Computed values

According to r2SCAN ΔSCF, an In atom (neighbours O at 2.09, 2.12, 2.14, 2.19, 2.21 and 2.47 Å; nearest metal Zn at 2.80 Å) in amorphous InGaZnO4 quenched at 3 K/ps (melt-quench model no. 6, without defects) (remark: not checked against measurements; a learned potential made the glass) has a core-level In 3d binding-energy shift (relative to its element's mean in the defect-free film) of -0.27 eV. According to r2SCAN, interstitial Te in zinc-blende CdTe (F-43m) (charge 0, atom: Te with 1 Te at 2.75 Å and 2 Cd at 2.77 to 2.87 Å, part of the defect) has a Bader charge of Te (ground state) of -0.37 e and a change in the Bader charge of Te (from the perfect crystal) of 0.23 e. At the r2SCAN level, the Al–vacancy pair in diamond (C) (M_tot = 0 μ_B at q = +1, M_tot = 1 μ_B at q = 0) shows a mass-weighted displacement ΔQ between the charge states (+1/0) of 0.19 amu^½ Å and a largest displacement of an atom between the charge states (+1/0) of 0.02 Å. According to r2SCAN+rVV10, Pca21 HfO2 with N replacing 1.56% of the anions and H replacing 1.56% of the anions (zero stress, Hf32O62NH supercell, homogeneous switching with the polar and spacer layers exchanging roles) (remark: not checked against measurements; another path to the same state is lower) has a switching barrier of 104.2 meV per formula unit. At the HISS level, a Sn-on-Hf substitution complexed with H in an interstitial position in monoclinic HfO2 (μ_tot(q = 0) = 1 μB, μ_tot(q = -1) = 0 μB, q = -1 in a metastable atomic configuration) (remark: one charge is never the lowest (negative U)) shows a mass-weighted displacement ΔQ between the charge states (0/-1) of 2.03 amu^½ Å and a largest displacement of an atom between the charge states (0/-1) of 0.19 Å. At the PBEsol ΔSCF on r2SCAN+rVV10 geometries level, an O atom (in C4H10AlO; bonded to C and Al, and to W of the surface) of the adsorbed product of the step AlMe2(OiPr) → AlMe(OiPr)* + Me* on bare W(110) surface (coverage = 0.88/nm2) (remark: its lab check passed, but had no case like this; the product may have lower forms) shows a core-level O 1s binding energy (from the Fermi level, calibrated to one measured line) of 531.82 eV. According to r2SCAN+rVV10//rev-vdW-DF2, the reaction Mo((CH3)3CN)2(N(CH3)2)2* + O* → Mo(CH3C(CH2)(CH3)N)((CH3)3CN)(N(CH3)2)2* + OH* on Mo(321) precovered with 7.8 O per nm² (in-plane cell area 1.67 nm²) (remark: the same calculation in rev-vdW-DF2 missed its lab check on clean surfaces' barriers; the layer rearranges into a higher form than its reference, and a lower one may exist; the clean surface's cell may differ in width) has an energy of the transition state less that on the clean surface, both relative to the gas of 2.08 eV. At the r2SCAN+rVV10 level, the band of the wag of H bonded to two B (mixed with the twist of BH2 bonded to B and N; wag of BH2 bonded to B and N; one mode per cell) at the reacting site after the step N-H* + B2H6 → N-B2H5* + H2 on β-Si3N4(0001) covered with NH2 (6.0 nm⁻²) and NH (6.0 nm⁻²) (in-plane cell area of 1.5 nm²) (remark: not checked against measurements; the product may have lower forms) shows an infrared intensity (per cell, field normal to the surface) of 17 km/mol. According to rev-vdW-DF2, AlF2(ads) → AlF(ads) + F(ads) on Al-terminated NiAl(100) (remark: this method missed its lab check) has an activation barrier from the adsorbed reactant of 0.40 eV. According to r2SCAN, the recoil ejection of SiH3 from the surface of Si(100)-(2×1), with one H on each dimer atom, then modified (added HCl: 5.1 per nm²) (kick along the outward normal to the group SiH3 as a whole, which has 1 Si-Si bond to the surface and whose Si lies 2.39 Å below the highest atom, 1.18 nm² cell at 0 K) (remark: this method missed its lab check on differences between elements' cohesive energies) has a frozen-atom removal energy (to take neutral SiH3 far away with every atom frozen) of 2.84 eV. At the r2SCAN level, Si on Ga's site in zinc-blende GaP (F-43m) (charge +1, Td symmetry, atom: the defect's Si, with 4 P as neighbours) shows a single-atom (Einstein) wavenumber (stiffest axis, with all other atoms held) of 370 cm-1, a single-atom (Einstein) wavenumber (middle axis, with all other atoms held) of 370 cm-1 and a single-atom (Einstein) wavenumber (softest axis, with all other atoms held) of 370 cm-1. At the PBEsol level, Li-Si codoped zincblende AlN with 4.17% and 8.33% of the cations replaced, respectively (no applied stress, one SQS realization with cell contents Al42Si4Li2N48) (remark: not checked against measurements) shows an energy relative to the wurtzite phase of 70.7 meV per formula unit. At the r2SCAN+rVV10 level, a ferroelectric o-phase (Pca21) Hf0.5Zr0.5O2 (001) layer between two grounded Mo (110) contacts (8 cation planes thick, ordered alloy, bcc Mo strained to fit the film, abrupt single-domain model, polarization counted from cubic fluorite, with V in place of all the outermost cations and 1/2 O added for each outermost cation at its top interface, polarized toward the top interface) (remark: not checked against measurements) shows an out-of-plane polarization in the film's middle as a share of the bulk's of 109 %. According to PBEsol, Sc-for-Al substitution at the Al3Sc(111)‖w-AlN(000-1) (N-terminated) coincidence interface (interface supercell with 4:13 surface cells, twist 13.9°, AlN strain components 3.2% and 3.2%, 1 antisite atom per 1.16 nm²) (remark: not checked against measurements; an idealized interface, with no sites tried inside the AlN) has a segregation energy from a substitutional site in bulk Al3Sc (negative if bound) (most stable site) of -1.44 eV. At the PBEsol level, a single tin adatom at the B-type step edge, with its triangular microfacet, on titanium (0001) (remark: the same calculation in r2SCAN+rVV10 missed its lab check on barriers; the adatom is metastable, as it's lower once it enters or rearranges the surface) shows a hopping barrier along the step's foot of 0.095 eV and a barrier for descending the step by exchange, from its upper edge of 0.073 eV. According to r2SCAN, tetragonal (P42/nmc) HfO2 with La on 6.25% of the cation sites and compensating vacancies on 1.56% of the O sites (clamped to the polar phase's (111) plane at -3% biaxial strain, in its own lowest orientation, one quasi-random Hf30La2O63 cell) (remark: the same calculation in r2SCAN+rVV10 missed its lab check; the tetragonal cell is distorted, and is tetragonal only on average) has an energy relative to the polar Pca21 film of -5.0 meV per formula unit. According to r2SCAN, an Y-on-Al substitution complexed with H in an interstitial position in AlN (charge +1, Cs symmetry, atom: the defect's H, with 1 N as neighbours) has a distance H···N (to the nearest acceptor that the N-H faces) of 2.11 Å, a distance N···N (to the nearest acceptor that the N-H faces) of 2.79 Å and an angle N-H···N (to the nearest acceptor that the N-H faces) of 122 degrees. According to r2SCAN+rVV10//rev-vdW-DF2, the reaction HCOOH* → COOH* + H* on Ru(0001) precovered with 1.9 chd per nm² (1.59 nm² cell, chd: 1,3-cyclohexadiene) (remark: the same calculation in rev-vdW-DF2 missed its lab check on clean surfaces' barriers) has an activation barrier from the adsorbed reactant of 0.10 eV and a reverse activation barrier from the separately adsorbed products of 1.14 eV. According to PBEsol on r2SCAN geometries, one impact of a neutral 35 eV Ar atom on reconstructed F-terminated a-Al2O3 surface (0° incidence (along the normal), aimed 0.1 Å from the top Al atom, passing an F 1.3 Å above the top at 0.84 Å and an Al at the top at 0.10 Å, slab temperature 0 K) (remark: not checked against measurements; one trajectory, not a mean; a learned potential made the glass) has a lasting energy change (of the relaxed slab and whatever left it, at rest, over the untouched slab and the free projectile) of 1.08 eV. At the DD-PBE0 level, O_i in a-In-Ga-Zn-O (In:Ga:Zn = 1:3:6) (at a site where it relaxes in charge state 0 to a peroxide ion, with O–Zn bonds of 1.96 and 1.98 Å on one O and 2.01 and 2.07 Å on the other) (remark: a learned potential made the glass; not checked against measurements, and a related check on crystals missed; a single hole may be bound too weakly; one site in one model; includes a lasting rearrangement of the glass) shows an effective correlation energy U of -0.85 eV. At the rev-vdW-DF2 level, Ru(C6H6) adsorbed on Al-terminated RuAl(100) precovered with 9.3 Al per nm² (1.07 nm² cell) (remark: this method missed its lab check on clean surfaces) shows a formation energy (against Ru(s), CH4(g) and H2(g)) of 4.73 eV and a change in adsorption energy from the clean surface (positive if weaker) of -0.87 eV. At the LAK on r2SCAN geometries level, Ge (Fd-3m) with S on 1.56% of the Ge sites (6.8×10²⁰ cm⁻³) (periodic array of neutral dopants, at the undoped r2SCAN lattice, no spin-orbit coupling, conduction band edge taken at L) (remark: not checked against measurements) shows a computed band gap of the undoped host of 0.754 eV. According to r2SCAN ΔSCF on r2SCAN+rVV10 geometries, a surface O atom (bonded to H and 2 La; accepting an H bond from O, donating an H bond to Cl; level with the adsorbate-free surface's top heavy atom) beside reacted SiHCl3 (split into Cl2HSi (on O) and Cl (on La)) on hydroxylated hexagonal La2O3(0001) (10.0 OH/nm²) (coverage = 0.83/nm2) (remark: its lab check passed, but had no case like this; one of several forms of this termination; the surface is metastable, as it has a lower form; other products may be lower; a little less sure, as it converged slowly) has a core-level O 1s binding energy (from the vacuum level of the adsorbate-free surface, calibrated to one measured line) of 534.55 eV. According to PBEsol, a cluster of 2 tin atoms on a bare (10-10)-oriented wurtzite ZnO substrate (putative global minimum, unreacted with the surface) (remark: the same calculation in r2SCAN+rVV10 missed its lab check; the program warned about an electronic state) has a binding energy per atom against free atoms (positive if bound) of 2.99 eV. According to transition-state theory on r2SCAN+rVV10, the reaction O-H* + TiCl4 → O-TiCl3* + HCl (first ligand exchange) on hydroxylated MgO(111), with 13.1 bridging OH per nm² (0.91 nm² cell) (remark: this method missed its lab check on barriers; a lower path may exist; the path was followed in a higher electronic state; the saddle may be that of another motion) has a log10 of the rate of crossing the barrier in s⁻¹ (from the gas at 1 Torr, per free site, 300 °C) of 4.1, a log10 of the rate of crossing the barrier in s⁻¹ (from the gas at 1 Torr, per free site, 400 °C) of 3.8, a log10 of the rate constant of crossing the barrier in s⁻¹ (from an intermediate, 100 °C) of 8.9, a log10 of the rate constant of crossing the barrier in s⁻¹ (from an intermediate, 200 °C) of 9.5, a log10 of the rate constant of crossing the barrier in s⁻¹ (from an intermediate, 300 °C) of 10.0 and a log10 of the rate constant of crossing the barrier in s⁻¹ (from an intermediate, 400 °C) of 10.3. According to ωB97M-V//ωB97X-D3(BJ), the gas-phase dissociation NbCl4(NEtMe)⁻ → NbCl4⁻ + NEtMe (remark: not checked against measurements) has a dissociation energy at 0 K of 2.46 eV. At the PBEsol on r2SCAN geometries level, the recoil ejection of SiCl(OH) from the surface of α-quartz SiO2(0001) with 9.7 geminal silanols per nm², then OH replaced by Cl at 0.7 per nm² (whole SiCl(OH) group kicked along the outward surface normal, 2 Si–O bonds to the surface, group's Si atom 1.60 Å below the topmost atom, 1.44 nm² cell, 0 K) (remark: not checked against measurements) shows a frozen-atom removal energy (to take neutral SiCl(OH) far away with every atom frozen) of 11.06 eV. At the r2SCAN with HSE06 band edges level, an Au-on-Ga substitution in ordered Ga0.75Al0.25P (No. 215) (chemically ordered alloy) shows a zero phonon line (hole capture at charge -2) of 1.27 eV, a relaxation energy (hole capture at charge -2) of 0.17 eV, a mean phonon energy (hole capture at charge -2) of 29 meV, a lower bound on the Huang Rhys factor (hole capture at charge -2) of 5.9, a classical barrier to nonradiative capture (hole capture at charge -2) of 1.75 eV and an emission width at 300 K (hole capture at charge -2) of 0.23 eV. According to HISS, Fe on Ga's site with added H near the interface of amorphous HfO2 on amorphous InGaZnO4 (2.9 Å into the amorphous InGaZnO4 from interface 1) (remark: one site in one model; shallow levels aren't counted) has a stable charge with the Fermi level at the VBM of amorphous InGaZnO4 of 2 e and a stable charge with the Fermi level at the CBM of amorphous InGaZnO4 of 0.00 e. At the r2SCAN+rVV10 with HSE06 band edges level, Cr in an interstitial position in ordered Mg0.75Cd0.25Te (No. 215) (chemically ordered alloy) (remark: a lower state may be missing) shows a zero phonon line (electron capture at charge +2) of 2.35 eV, a relaxation energy (electron capture at charge +2) of 0.28 eV, a mean phonon energy (electron capture at charge +2) of 21 meV, a lower bound on the Huang Rhys factor (electron capture at charge +2) of 13.4, a classical barrier to nonradiative capture (electron capture at charge +2) of 3.84 eV and an emission width at 300 K (electron capture at charge +2) of 0.29 eV. According to transition-state theory on r2SCAN+rVV10, the reaction P=O + HCl → P(Cl)-OH of one molecule with one P=O bond in PSG with a 1:8 P:Si atomic ratio (modeled as Si32P4O74) (one typical site, bond length 1.45 Å, first shell of attacked P: O at 1.45, 1.57, 1.58, 1.58 Å, first shell of double-bonded O: 1 P) (remark: not checked against measurements; the glass is a bond-switching model; no tunnelling or back reaction) has a log10 of the prefactor in s⁻¹ (including the zero-point term, 25 °C) of 10.6, a log10 of the rate constant in s⁻¹ (once the molecule is beside the bond, 400 °C) of -1.1, a log10 of the rate per bond in s⁻¹ (in equilibrium with the gas at 1 bar, 400 °C) of -6.8, a log10 of the prefactor in s⁻¹ (including the zero-point term, 400 °C) of 11.2, a log10 of the rate constant in s⁻¹ (once the molecule is beside the bond, 900 °C) of 4.3 and a log10 of the rate per bond in s⁻¹ (in equilibrium with the gas at 1 bar, 900 °C) of -1.7. At the one-shot HSE06 on r2SCAN+rVV10 orbitals and geometries level, a freestanding anatase (I41/amd) TiO2 (101) slab with 6 cation layers (bare 2×1 supercell of 39 Å² with 1 Y substituting for Ti and 1 interstitial H, dopants in the surface cation layer) (remark: not checked against measurements) shows a solution energy (taking up bixbyite Y2O3 and H2O and giving off rutile TiO2) of -0.002 eV per Y.